Simulation summary

| Crystal | Space group | Method | Remark | Formation energy per atom [eV per atom] |
|---|---|---|---|---|
| BeMn₃Se₄ (beryllium manganese selenide) | R3m | DFT-HSE06 | not the ground state | -0.93 |
| Ta-W-Mo compound TaW₂Mo | C2/m | DFT-PBEsol | - | -0.08 |
| Ta-Mo compound Ta₃Mo₄ | R3m | DFT-r2SCAN | - | -0.14 |
| In₄N₃P | Cm | DFT-HSE06 | doubtful: it includes the strain energy of another functional's geometry | 0.07 |